Computed values

| Crystal | Space group | Case | Functional | Remark | Defect formation energy [eV] |
|---|---|---|---|---|---|
| Ga2AlP2As | #156 | neutral P-on-As antisite defect (P_As) (next to 1 Al and 3 Ga), 36-atom cell, chemical potentials of the pure elements | LDA | doubtful: it includes the strain energy of another functional's geometry | -0.19 |
| Cs2SeCl6 | Fm-3m | neutral Se interstitial, 36-atom cell, from the pure elements | r2SCAN+D3(BJ)-ATM | doubtful: it includes the strain energy of another functional's geometry | 1.03 |
| Hf4GaN2 | P21/m | neutral Hf vacancy (3-fold site), 28-atom cell, from the pure elements | SevenNet-0 (machine-learned potential) | - | 1.94 |
| PtPdTe2Se2 | #7 | neutral Pd-on-Te antisite defect (Pd_Te) (next to 1 Pd, 2 Pt and 1 Se), 24-atom cell, chemical potentials of the pure elements | optPBE-vdW | doubtful: it includes the strain energy of another functional's geometry | 0.57 |